Simulation summary

When BaWF6 (Fm-3m, #225) is calculated with PET-MAD-S 1.6 (machine-learned potential), the shear modulus (Hill average) is 16.26 GPa, the Young's modulus (Hill average) is 43.96 GPa, the elastic constant C11 is 108.5 GPa, the elastic constant C12 is 19.65 GPa, the elastic constant C44 is 7.00 GPa and the Poisson's ratio (Hill average) is 0.351. When CdHg3Te3Se (Cm) is calculated with DFT-PBEsol, the shear modulus (Hill average) is 14.12 GPa, the Young's modulus (Hill average) is 38.26 GPa, the highest zone-centre vibration of the computed cell is 172.0 cm⁻¹, the energy of mixing from CdHg3Se4 and CdHg3Te4 in the I-42m structure is 5.280 meV/atom, the Poisson's ratio (Hill average) is 0.355 and the longitudinal speed of sound in a polycrystal is 2.907 km/s. We ran MACE-MPA-0 (machine-learned potential) on CsTaTeO6 (P312, #149) and found that its shear modulus (Hill average) is 19.49 GPa, its Young's modulus (Hill average) is 50.60 GPa, its elastic constant C11 is 131.8 GPa, its elastic constant C12 is 65.95 GPa, its elastic constant C13 is 10.33 GPa and its elastic constant C33 is 37.13 GPa. When KSeO2H (P21/m, #11) is calculated with DFT-PBEsol, the shear modulus (Hill average) is 10.56 GPa, the Young's modulus (Hill average) is 26.62 GPa, the Poisson's ratio (Hill average) is 0.261, the longitudinal speed of sound in a polycrystal is 3.288 km/s and the transverse speed of sound in a polycrystal is 1.871 km/s. We ran SevenNet-0 (machine-learned potential) on Ca2Rh3Ni2B4 (Fmmm, #69) and found that its shear modulus (Hill average) is 46.98 GPa, its Young's modulus (Hill average) is 128.3 GPa, its Poisson's ratio (Hill average) is 0.365, its longitudinal speed of sound in a polycrystal is 5.926 km/s, its transverse speed of sound in a polycrystal is 2.731 km/s and its elastic Debye temperature is 387.9 K. When Cs2FeF5 (P4/mmm, #123) is calculated with DFT-PBEsol, the shear modulus (Hill average) is 13.08 GPa, the Young's modulus (Hill average) is 33.18 GPa, the highest zone-centre vibration of the computed cell is 493.3 cm⁻¹, the largest spin moment on one atom is 3.963 μB, the Poisson's ratio (Hill average) is 0.269 and the longitudinal speed of sound in a polycrystal is 3.195 km/s. When Y3ScCu4 (P4/mmm, #123) is calculated with PET-OMat-S (machine-learned potential), the shear modulus (Hill average) is 33.41 GPa, the Young's modulus (Hill average) is 86.97 GPa, the elastic constant C11 is 109.0 GPa, the elastic constant C12 is 54.18 GPa, the elastic constant C13 is 54.14 GPa and the elastic constant C33 is 114.3 GPa. We ran PET-MAD-S 1.6 (machine-learned potential) on PoAl2S4 (I4/m, #87) and found that its shear modulus (Hill average) is 21.33 GPa, its Young's modulus (Hill average) is 48.84 GPa, its elastic constant C11 is 52.02 GPa, its elastic constant C12 is -9.21 GPa, its elastic constant C13 is 11.53 GPa and its elastic constant C33 is 97.06 GPa. When InGa2AlSb4 (I-4) is calculated with PET-MAD-S 1.6 (machine-learned potential), the shear modulus (Hill average) is 25.30 GPa, the Young's modulus (Hill average) is 64.31 GPa, the elastic constant C11 is 70.05 GPa, the elastic constant C12 is 35.49 GPa, the elastic constant C13 is 35.53 GPa and the elastic constant C33 is 68.11 GPa. We ran MACE-MPA-0 (machine-learned potential) on TaCuAl (Imma, #74) and found that its shear modulus (Hill average) is 101.7 GPa, its Young's modulus (Hill average) is 258.8 GPa, its Poisson's ratio (Hill average) is 0.273, its longitudinal speed of sound in a polycrystal is 5.592 km/s, its transverse speed of sound in a polycrystal is 3.126 km/s and its elastic Debye temperature is 425.4 K. When HfZrNi2 (Amm2) is calculated with SevenNet-l3i5 (machine-learned potential), the shear modulus (Hill average) is 20.59 GPa, the Young's modulus (Hill average) is 58.63 GPa, the Poisson's ratio (Hill average) is 0.423, the longitudinal speed of sound in a polycrystal is 3.995 km/s, the transverse speed of sound in a polycrystal is 1.455 km/s and the elastic Debye temperature is 193.1 K. We ran PET-MAD-S 1.6 (machine-learned potential) on Hf2Al (P63/mmc) and found that its shear modulus (Hill average) is 61.45 GPa, its Young's modulus (Hill average) is 155.4 GPa, its elastic constant C11 is 195.7 GPa, its elastic constant C12 is 88.03 GPa, its elastic constant C13 is 51.07 GPa and its elastic constant C33 is 217.8 GPa. We ran SevenNet-l3i5+D3(BJ) (machine-learned potential) on CsAgO2 (C2/c, #15) and found that its shear modulus (Hill average) is 9.36 GPa, its Young's modulus (Hill average) is 25.14 GPa, its Poisson's ratio (Hill average) is 0.343, its longitudinal speed of sound in a polycrystal is 2.917 km/s, its transverse speed of sound in a polycrystal is 1.427 km/s and its elastic Debye temperature is 164.0 K. We ran PET-OMAD-S (machine-learned potential) on Ca2Zn2SiGa (P-6m2, #187) and found that its shear modulus (Hill average) is 29.74 GPa, its Young's modulus (Hill average) is 73.60 GPa, its elastic constant C11 is 128.2 GPa, its elastic constant C12 is 35.87 GPa, its elastic constant C13 is 38.40 GPa and its elastic constant C33 is 36.07 GPa. When ordered Zn0.5Hg0.5InF5 (P-1, #2) is calculated with PET-MAD-S 1.6 (machine-learned potential), the shear modulus (Hill average) is 17.98 GPa, the Young's modulus (Hill average) is 45.84 GPa, the highest zone-centre vibration of the computed cell is 575.4 cm⁻¹, the Poisson's ratio (Hill average) is 0.275, the longitudinal speed of sound in a polycrystal is 3.182 km/s and the transverse speed of sound in a polycrystal is 1.773 km/s. We ran PET-OMAD-S (machine-learned potential) on SrMg2InGe (I4mm, #107) and found that its shear modulus (Hill average) is 26.97 GPa, its Young's modulus (Hill average) is 66.45 GPa, its elastic constant C11 is 65.62 GPa, its elastic constant C12 is 25.50 GPa, its elastic constant C13 is 27.66 GPa and its elastic constant C33 is 81.32 GPa. When ordered Zn0.5Hg0.5S0.25Te0.75 (R3m, #160) is calculated with Stillinger-Weber (force field), the shear modulus (Hill average) is 18.15 GPa, the Young's modulus (Hill average) is 48.72 GPa, the elastic constant C11 is 74.44 GPa, the elastic constant C12 is 38.46 GPa, the elastic constant C13 is 38.14 GPa and the elastic constant C33 is 84.76 GPa. When K2ScBiTe4 (P2/m, #10) is calculated with DFT-PBEsol, the shear modulus (Hill average) is 17.62 GPa, the Young's modulus (Hill average) is 44.23 GPa, the Poisson's ratio (Hill average) is 0.255, the longitudinal speed of sound in a polycrystal is 3.219 km/s, the transverse speed of sound in a polycrystal is 1.845 km/s and the elastic Debye temperature is 188.8 K. When Ba2MgB2S6 (C2/m, #12) is calculated with DFT-PBEsol, the shear modulus (Hill average) is 16.83 GPa, the Young's modulus (Hill average) is 44.92 GPa, the Poisson's ratio (Hill average) is 0.335, the longitudinal speed of sound in a polycrystal is 4.370 km/s, the transverse speed of sound in a polycrystal is 2.177 km/s and the elastic Debye temperature is 260.3 K. When BaSrZnGe (R3m, #160) is calculated with PET-OMat-S (machine-learned potential), the shear modulus (Hill average) is 7.60 GPa, the Young's modulus (Hill average) is 20.35 GPa, the elastic constant C11 is 56.79 GPa, the elastic constant C12 is 9.03 GPa, the elastic constant C13 is 7.90 GPa and the elastic constant C33 is 32.56 GPa. We ran PET-MAD-S 1.6 (machine-learned potential) on Mg2CdPd3Zn2 (Immm, #71) and found that its shear modulus (Hill average) is 37.16 GPa, its Young's modulus (Hill average) is 98.76 GPa, its highest zone-centre vibration of the computed cell is 262.9 cm⁻¹, its energy of mixing from Mg3Pd3Zn2 and Cd3Pd3Zn2 in the Immm structure is -15.40 meV/atom, its Poisson's ratio (Hill average) is 0.329 and its longitudinal speed of sound in a polycrystal is 4.248 km/s. When ZnAlAsSe (R3m, #160) is calculated with SevenNet-0+D3(BJ) (machine-learned potential), the shear modulus (Hill average) is 25.71 GPa, the Young's modulus (Hill average) is 68.42 GPa, the elastic constant C11 is 106.7 GPa, the elastic constant C12 is 49.77 GPa, the elastic constant C13 is 44.28 GPa and the elastic constant C33 is 116.5 GPa. We ran BEEF-vdW on ordered Mg0.75Cd0.25O (Cmmm, #65) and found that its shear modulus (Hill average) is 85.20 GPa, its Young's modulus (Hill average) is 212.3 GPa, its Poisson's ratio (Hill average) is 0.246, its longitudinal speed of sound in a polycrystal is 7.280 km/s and its transverse speed of sound in a polycrystal is 4.225 km/s. We ran SevenNet-0 (machine-learned potential) on Ba3Sc2Cu2O5Se2 (I4/mmm, #139) (remark: doubtful: the cell is unstable against strain in DFT) and found that its shear modulus (Hill average) is 33.81 GPa, its Young's modulus (Hill average) is 87.78 GPa, its elastic constant C11 is 134.5 GPa, its elastic constant C12 is 81.89 GPa, its elastic constant C13 is 49.25 GPa and its elastic constant C33 is 74.04 GPa.